| Crystal | Space group | System | Theory | Remark | E_vac − E_CBM [eV] |
|---|---|---|---|---|---|
| AuLaO(101) | P4/nmm | 7.0 Å thick film | DFT (PBEsol) | - | 3.09 |
| Ca2RaAs2(11-20) | P-3m1 | 9.7 Å thick film | HSE06 hybrid DFT | - | 2.36 |
| GaSBr | Pmn2_1 | 2D sheet, number of layers: 1 | SCAN | - | 4.11 |
| ThBa2S6(100) | P4_2/nmc | 8.2 Å thick film | HSE06 hybrid DFT | - | 3.11 |
| Si2GeSn | P2/m | (100) surface, 20.0 Å film, hydrogen-capped | DFT (PBEsol) | - | 3.89 |
| ordered PbSe0.5Te0.5(001) | I4_1/amd | 9.4 Å thick film | HISS | - | 3.95 |
| BPSe4(100) | I-4 | 11.2 Å thick film | r2SCAN meta-GGA | - | 4.03 |
| PbBrI(001) | Pnma | 10.6 Å thick film | rMS-RPBEl | - | 3.90 |
| ZrSeTe | P6_3mc | 2D sheet, 5-layer | r²SCAN+D3(BJ) | - | 4.96 |
| KNa4I5 | I4/mmm | (110) surface, 9.8 Å film | r2SCAN meta-GGA | - | 1.62 |
| HgZn3STe3 | P3m1 | (11-20) surface, 6.4 Å film | HSE06 hybrid DFT | - | 3.40 |
| Zn2Be2MgS5(11-20) | R3m | 7.3 Å thick film | N12-SX | - | 2.50 |
| PtBa6S5(010) | C2/m | 6.7 Å thick film | r²SCAN+rVV10 | - | 2.50 |
| InGaAl2O6 | C2/c | (001) surface, 5.2 Å film | DFT (PBEsol) | - | 5.30 |
| In2Ga2AlSb5 | I-4m2 | (100) surface, 6.7 Å film | r2SCAN meta-GGA | - | 4.57 |
| SrGeV2O8(100) | C2/m | 4.2 Å thick film | r2SCAN meta-GGA | - | 5.37 |
| GeSi5(001) | P2/c | 4.1 Å thick hydrogen-passivated film | HSE06 hybrid DFT | - | 2.73 |
| PdF4 | Fdd2 | (100) surface, 13.8 Å film | r²SCAN-L | - | 8.58 |
| ZrSnBr6 | C2/m | 2D sheet, number of layers: 1 | HISS+SOC | - | 4.06 |
| SnCdPb2Se4(11-20) | R3m | 4.2 Å thick film | r2SCAN meta-GGA | - | 3.22 |
| RhAsS(010) | Pca2_1 | 11.5 Å thick film | DFT (PBEsol) | - | 4.68 |
| Hg2Cd2MgS5(100) | I-4m2 | 6.2 Å thick film | r2SCAN meta-GGA | - | 4.29 |
| In2S3(10-10) | R-3c | 7.6 Å thick film | r²SCAN+D4 | - | 4.68 |
| Pt2SSe2Te | P2_1 | 2D sheet, 2-layer | rVV10 | doubtful | 4.79 |